DFT results

At the r²SCAN + SOC level, KBiGeTe3 [P3m1] shows a r²SCAN bandgap including SOC of 0.41 eV.